We ran r2SCAN on Ba2PdGa2 (C2/m) and found that its 450 nm reflectance is 43 %, its 550 nm reflectance is 51 %, its 633 nm reflectance is 56 % and its 650 nm reflectance is 57 %.
We ran r2SCAN on BaAl2Ge2 (I4/mmm) and found that its 450 nm reflectance is 51 %, its 550 nm reflectance is 47 %, its 633 nm reflectance is 42 % and its 650 nm reflectance is 41 %.
We ran r2SCAN on Ca3AgGa3Si2 (P-62m) and found that its 450 nm reflectance is 59 %, its 550 nm reflectance is 64 %, its 633 nm reflectance is 59 % and its 650 nm reflectance is 56 %.
When Ca2Au3Zn (Cm) is calculated with r2SCAN, the 450 nm reflectance is 62 %, the 550 nm reflectance is 51 %, the 633 nm reflectance is 50 % and the 650 nm reflectance is 50 %.
When SrAgGa (C2/m) is calculated with r2SCAN, the 450 nm reflectance is 54 %, the 550 nm reflectance is 61 %, the 633 nm reflectance is 61 % and the 650 nm reflectance is 62 %.
When ordered LaSe0.75S0.25 (Cmmm) is calculated with r2SCAN+rVV10, the 450 nm reflectance is 19 %, the 550 nm reflectance is 20 %, the 633 nm reflectance is 49 % and the 650 nm reflectance is 56 %.
When Sc3Pd4Ga2 (C2/m) is calculated with r2SCAN, the 450 nm reflectance is 41 %, the 550 nm reflectance is 41 %, the 633 nm reflectance is 52 % and the 650 nm reflectance is 55 %.
We ran r2SCAN on W2Ru3Ga (P4/mmm) and found that its 450 nm reflectance is 58 %, its 550 nm reflectance is 60 %, its 633 nm reflectance is 60 % and its 650 nm reflectance is 59 %.
We ran r2SCAN on Sr2Mg3Al (R-3m) and found that its 450 nm reflectance is 53 %, its 550 nm reflectance is 68 %, its 633 nm reflectance is 73 % and its 650 nm reflectance is 72 %.
When YFe2Ga2B (P4/mmm) is calculated with r2SCAN, the 450 nm reflectance is 42 %, the 550 nm reflectance is 43 %, the 633 nm reflectance is 44 % and the 650 nm reflectance is 45 %.
We ran r2SCAN on Y2AuZn2 (C2/m) and found that its 450 nm reflectance is 44 %, its 550 nm reflectance is 55 %, its 633 nm reflectance is 62 % and its 650 nm reflectance is 64 %.
We ran r2SCAN on Ag2Au5Al2 (C2/m) and found that its 450 nm reflectance is 65 %, its 550 nm reflectance is 75 %, its 633 nm reflectance is 77 % and its 650 nm reflectance is 77 %.
We ran r2SCAN+rVV10 on HgSn2Bi2 (P4/mbm) and found that its 450 nm reflectance is 76 %, its 550 nm reflectance is 76 %, its 633 nm reflectance is 76 % and its 650 nm reflectance is 75 %.
We ran r2SCAN on CaY2Rh9 (R-3m) and found that its 450 nm reflectance is 60 %, its 550 nm reflectance is 65 %, its 633 nm reflectance is 68 % and its 650 nm reflectance is 68 %.
We ran r2SCAN on WPd6Cu5 (Cmmm) and found that its 450 nm reflectance is 63 %, its 550 nm reflectance is 67 %, its 633 nm reflectance is 68 % and its 650 nm reflectance is 67 %.
We ran r2SCAN on La3Mg (Pm-3m) and found that its 450 nm reflectance is 65 %, its 550 nm reflectance is 74 %, its 633 nm reflectance is 73 % and its 650 nm reflectance is 73 %.
When CaSc3Al8 (P3m1) is calculated with r2SCAN, the 450 nm reflectance is 54 %, the 550 nm reflectance is 57 %, the 633 nm reflectance is 58 % and the 650 nm reflectance is 58 %.
When Ba2Pt5Cu5 (Pmmm) is calculated with r2SCAN, the 450 nm reflectance is 56 %, the 550 nm reflectance is 58 %, the 633 nm reflectance is 59 % and the 650 nm reflectance is 58 %.
When Y2CoC (Immm) is calculated with r2SCAN+rVV10, the 450 nm reflectance is 41 %, the 550 nm reflectance is 48 %, the 633 nm reflectance is 49 % and the 650 nm reflectance is 49 %.
We ran r2SCAN on SrRh4In2Ge4 (I-42m) and found that its 450 nm reflectance is 52 %, its 550 nm reflectance is 53 %, its 633 nm reflectance is 53 % and its 650 nm reflectance is 54 %.
When Sr3Au3Al2 (Cmcm) is calculated with r2SCAN, the 450 nm reflectance is 53 %, the 550 nm reflectance is 58 %, the 633 nm reflectance is 64 % and the 650 nm reflectance is 64 %.
When Li8BaAg4 (I4/mmm) is calculated with r2SCAN, the 450 nm reflectance is 74 %, the 550 nm reflectance is 81 %, the 633 nm reflectance is 84 % and the 650 nm reflectance is 84 %.
We ran r2SCAN on Ag4ZnGa2 (Immm) and found that its 450 nm reflectance is 73 %, its 550 nm reflectance is 70 %, its 633 nm reflectance is 78 % and its 650 nm reflectance is 79 %.
We ran r2SCAN on SrPt2InSn (P2_1/m) and found that its 450 nm reflectance is 54 %, its 550 nm reflectance is 65 %, its 633 nm reflectance is 67 % and its 650 nm reflectance is 67 %.
When LaY5In6 (Immm) is calculated with r2SCAN, the 450 nm reflectance is 61 %, the 550 nm reflectance is 62 %, the 633 nm reflectance is 61 % and the 650 nm reflectance is 61 %.
We ran r2SCAN on CaRhSi2 (Cmcm) and found that its 450 nm reflectance is 40 %, its 550 nm reflectance is 42 %, its 633 nm reflectance is 53 % and its 650 nm reflectance is 55 %.
When Ag3TeSe (R-3m) is calculated with r2SCAN+rVV10, the 450 nm reflectance is 31 %, the 550 nm reflectance is 32 %, the 633 nm reflectance is 44 % and the 650 nm reflectance is 44 %.
We ran r2SCAN on AgAuZnAl (F-43m) and found that its 450 nm reflectance is 66 %, its 550 nm reflectance is 66 %, its 633 nm reflectance is 66 % and its 650 nm reflectance is 66 %.
We ran r2SCAN on Ca2Rh4ZnSb3 (P-4m2) and found that its 450 nm reflectance is 48 %, its 550 nm reflectance is 53 %, its 633 nm reflectance is 56 % and its 650 nm reflectance is 58 %.
We ran r2SCAN on Sc2NiRh (P4/mmm) and found that its 450 nm reflectance is 31 %, its 550 nm reflectance is 36 %, its 633 nm reflectance is 50 % and its 650 nm reflectance is 52 %.
When Pd5Ag6 (C2/m) is calculated with r2SCAN, the 450 nm reflectance is 54 %, the 550 nm reflectance is 55 %, the 633 nm reflectance is 59 % and the 650 nm reflectance is 59 %.
When Cu2BSe3 (Cmc21) is calculated with r2SCAN, the 450 nm reflectance is 21 %, the 550 nm reflectance is 15 %, the 633 nm reflectance is 8 % and the 650 nm reflectance is 7 %.